Computed values

crystal, space group, method, result
B3P2N, Cmc21, GGA-PBEsol, electron effective mass 0.36 m_0
Sn3Si5, "P-43m, no. 215", GGA-PBE, theoretical lowest direct bandgap 0.687 eV